First-principles data

Compound  Symmetry  System  Method  DOS within ~0.4 eV of E_F [states/eV per atom]
intermetallic HfTiRhAu₃  P4mm  1/1 superlattice  DFT-r2SCAN  0.570